We ran ωB97X-V on the WHBr₄ + H₂ → WH₂Br₃ + HBr protolysis transition state in the gas phase (on the doublet surface) and found that its magnitude of the imaginary wavenumber is 600 1/cm, its d(W–H) of the additional bond between the reactants is 2.01 Å, its Mayer bond order of the extra tungsten–hydrogen bond connecting the two reactant fragments is 0.21, its sum of Hirshfeld charges on the atoms of the first reactant is -0.06 e and its total spin population on the atoms of the first reactant is 0.99. We ran ωB97X-D3(BJ) on the TS of the ligand exchange AlH(CH₃)₂(g) + SnCl₄(g) → AlH(CH₃)Cl(g) + Sn(CH₃)Cl₃(g) (reaction path with spin multiplicity 1) and found that its magnitude of the imaginary wavenumber is 94 1/cm and its sum of Hirshfeld charges on the atoms of the first reactant is -0.14 e.